Computed values

Crystal & Space group & Case & measured & Theory & Remark & Result \\
\hline
AgBr & F$\bar{4}$3m & - & AgBr (Fm-3m): hole mass 1.71 m_e (single crystal, polaron mass; one of two values from band anisotropy, cyclotron resonance) & r2SCAN & - & m$_h$* (harmonic average over directions) 0.641 m0 \\
Mg2TiGeO6 & R3 & -1.6% biaxial strain in the (0001) plane & - & PBE & - & m$_h$* (harmonic average over directions) 1.473 m0; E$_{strain}$ 7.053 meV/atom; average in-plane stress (σ$_{xx}$ + σ$_{yy}$)/2 (tensile > 0) -6.644 GPa \\
SrZrO$_3$ & Cm & - & - & PBE & doubtful & m$_h$* (harmonic average over directions) 7.788 m0 \\
Ga$_4$Al$_2$P$_5$As & Pmm2 & -1% uniaxial deformation along [010] & - & PBEsol & - & m$_h$* (harmonic average over directions) 0.234 m0; E$_{strain}$ 0.844 meV/atom; tension-positive uniaxial stress -1.318 GPa \\
ordered Bi$_2$Te$_{1.5}$Se$_{1.5}$ & - & two-dimensional (2D) nanosheet & - & RPBE & - & m$_h$* (harmonic average over directions) 1.089 m0 \\
ordered Zr$_{0.5}$Ti$_{0.5}$O$_2$ & P2$_1$/m & under 15 GPa pressure & - & PBEsol & doubtful & m$_h$* (harmonic average over directions) 1.146 m0 \\
SnSiO4 & I41md & +1% uniaxial strain along [001] & - & PBE & - & m$_h$* (harmonic average over directions) 1.442 m0; E$_{strain}$ 1.330 meV/atom; tension-positive uniaxial stress 4.191 GPa \\
Zn2SnGeO6 & R3 & -0.8% biaxial strain in the (0001) plane & - & PBEsol & - & m$_h$* (harmonic average over directions) 2.149 m0; E$_{strain}$ 1.837 meV/atom; average in-plane stress (σ$_{xx}$ + σ$_{yy}$)/2 (tensile > 0) -3.252 GPa \\
CdSnO$_2$ & P4mm & lattice fixed to that of MgSnO$_2$ & - & r2SCAN+D3(BJ) & - & m$_h$* (harmonic average over directions) 1.718 m0 \\
TiSiO$_4$ & Pnc2 & -2% biaxial strain parallel to (001) & - & PBE & - & m$_h$* (harmonic average over directions) 1.692 m0; E$_{strain}$ 13.01 meV/atom; average in-plane stress (σ$_{xx}$ + σ$_{yy}$)/2 (tensile > 0) -10.94 GPa \\
GeSb$_2$SeTe$_3$ & - & two-dimensional (2D) nanosheet, uniaxial strain of +1% parallel to the shortest primitive vector, no Poisson relaxation & - & GLLB-SC & - & m$_h$* (harmonic average over directions) 0.271 m0 \\
CsCdIBr$_2$ & P4/mmm & lattice fixed to that of CsPbIBr$_2$ & - & r2SCAN+D3(BJ) & doubtful & m$_h$* (harmonic average over directions) 1.385 m0 \\
Bi2BrICl4 & - & sheet & - & GLLB-SC & - & m$_h$* (harmonic average over directions) 3.442 m0 \\
YSc$_2$GaN$_4$ & Cm & under 16 GPa pressure & - & PBE & - & m$_h$* (harmonic average over directions) 0.533 m0 \\
ordered AlAs$_{0.5}$Sb$_{0.5}$ & P$\bar{4}$m2 & - & - & TPSS & - & m$_h$* (harmonic average over directions) 0.203 m0 \\
ordered Ga$_{0.5}$Al$_{1.5}$O$_3$ & Cm & uniaxial strain ∥ [100]: +2%, transverse dimensions constant & - & WC & - & m$_h$* (harmonic average over directions) 4.325 m0 \\
Mg3ZnTe4 & Cmmm & +3% uniaxial strain along [001], other dimensions held & - & PBEsol & doubtful: the gap is so narrow that the bands may be inverted & m$_h$* (harmonic average over directions) 0.427 m0 \\
TiSi$_3$O$_8$ & P$\bar{4}$m2 & -1% uniaxial deformation along [001] & - & PBEsol & - & m$_h$* (harmonic average over directions) 1.531 m0; E$_{strain}$ 0.403 meV/atom; tension-positive uniaxial stress -0.637 GPa \\
Ba$_2$PbTiO$_6$ & Fm$\bar{3}$m & - & - & PBE & - & m$_h$* (harmonic average over directions) 1.151 m0 \\
SiC & P$\bar{6}$m2 & +2% uniaxial deformation along [1$\bar{1}$00] & unstrained SiC (6H, P63mc): hole mass 1 m_e & GFN1-xTB (tight binding) & doubtful & m$_h$* (harmonic average over directions) 2.409 m0 \\
SnSi$_6$C$_7$ & R3m & (0001)-plane biaxial strain: +2%, cell clamped out of plane & - & PBEsol & - & m$_h$* (harmonic average over directions) 0.619 m0; E$_{strain}$ 14.20 meV/atom; average in-plane stress (σ$_{xx}$ + σ$_{yy}$)/2 (tensile > 0) 9.902 GPa \\
MgCdZnO$_3$ & P2$_1$ & -3% biaxial strain parallel to (001) & - & PBEsol & doubtful: it relaxed to a cell whose proportions differ from the given one's by over 8% & m$_h$* (harmonic average over directions) 0.690 m0; E$_{strain}$ 11.43 meV/atom; average in-plane stress (σ$_{xx}$ + σ$_{yy}$)/2 (tensile > 0) -4.837 GPa \\
ordered Ge$_{0.5}$Si$_{0.5}$C & R3m & - & - & BLYP & - & m$_h$* (harmonic average over directions) 0.418 m0 \\
ordered Mg$_{0.75}$Zn$_{0.25}$O & Pmmm & sheared by +2.25% between the [001] and [100] axes & - & PBE+D3(BJ) & - & m$_h$* (harmonic average over directions) 1.409 m0 \\